Calculated properties

## gas-phase reaction Ti(CH3CH(CH3)O)4 → TiH(CH3CH(CH3)O)3 + CH3C(CH3)O
r2SCAN+rVV10//PBE0-D3(BJ) results
remark: the same calculation in ωB97M-V missed its lab check on main-group barriers; the saddle lies below the separated products
single-step activation enthalpy at 298 K: 185.3 kJ/mol

## gas-phase reaction HfCl3(StBu) → HfCl3(SH) + Me2C=CH2
PBE0-D3(BJ) results
remark: not checked against measurements
single-step enthalpy barrier at 298 K: 158.0 kJ/mol
single-step entropy of the transition state relative to the reactants at 298 K and 1 bar: 20 J/(mol K)